Computed values

When Rh2MnSb (space group I4/mmm) is calculated with DFT-r2SCAN, the elastic constant (C11) is 254 GPa, the elastic constant (C12) is 130 GPa, the elastic constant (C13) is 155 GPa, the elastic constant (C33) is 262 GPa, the elastic constant (C44) is 85.4 GPa and the elastic constant (C66) is 109 GPa.
When AuIr2Sc4 (space group R-3m, No. 166) is calculated with DFT-r2SCAN, the elastic constant (C11) is 188 GPa, the elastic constant (C12) is 99.9 GPa, the elastic constant (C13) is 96.6 GPa, the elastic constant (C33) is 183 GPa, the elastic constant (C44) is 60.0 GPa and the elastic constant (C14) is 13.2 GPa.
When ScTiCo2Sb2 (space group Pmn21) is calculated with DFT-r2SCAN, the elastic constant (C44) is 51.2 GPa, the elastic constant (C55) is 54.9 GPa and the elastic constant (C66) is 81.6 GPa.
We ran DFT-r2SCAN on In3Ir2Sr4 (space group C2/m, No. 12) and found that its elastic constant (C11) is 51.0 GPa, its elastic constant (C12) is 38.0 GPa, its elastic constant (C13) is 19.7 GPa, its elastic constant (C22) is 85.3 GPa, its elastic constant (C23) is 29.3 GPa and its elastic constant (C33) is 60.1 GPa.
We ran DFT-r2SCAN on Ni7Pt5 (space group P2) and found that its elastic constant (C46) is -26.2 GPa.
When Sr2ErRuO6 (space group P21/c) is calculated with DFT-r2SCAN, the elastic constant (C44) is 72.2 GPa, the elastic constant (C55) is 66.1 GPa, the elastic constant (C66) is 97.6 GPa, the elastic constant (C15) is -3.0 GPa, the elastic constant (C25) is 1.7 GPa and the elastic constant (C35) is -0.5 GPa.
When K4ZnO3 (space group P-1) is calculated with DFT-r2SCAN, the elastic constant (C45) is 3.1 GPa, the elastic constant (C46) is 0.4 GPa and the elastic constant (C56) is 0.3 GPa.
When ordered Hf0.2Ti0.8In (space group P4/mmm, No. 123) is calculated with DFT-r2SCAN, the elastic constant (C11) is 191 GPa, the elastic constant (C12) is 38.8 GPa, the elastic constant (C13) is 66.5 GPa, the elastic constant (C33) is 138 GPa, the elastic constant (C44) is 77.8 GPa and the elastic constant (C66) is 36.9 GPa.
When Mg6SeS5 (space group C2/m) is calculated with DFT-r2SCAN, the elastic constant (C11) is 152 GPa, the elastic constant (C12) is 40.6 GPa, the elastic constant (C13) is 38.4 GPa, the elastic constant (C22) is 152 GPa, the elastic constant (C23) is 38.4 GPa and the elastic constant (C33) is 155 GPa.
We ran DFT-r2SCAN on Rh4Pd3SrO12 (space group Im-3, No. 204) and found that its elastic constant (C11) is 343 GPa, its elastic constant (C12) is 175 GPa and its elastic constant (C44) is 79.7 GPa.
We ran DFT-r2SCAN on Ga5P3Se3 (space group Pmm2, No. 25) and found that its elastic constant (C44) is 42.1 GPa, its elastic constant (C55) is 50.9 GPa and its elastic constant (C66) is 19.0 GPa.
We ran DFT-r2SCAN on MgZn2-type Os2Pr and found that its elastic constant (C11) is 261 GPa, its elastic constant (C12) is 217 GPa, its elastic constant (C13) is 153 GPa, its elastic constant (C33) is 271 GPa and its elastic constant (C44) is 38.2 GPa.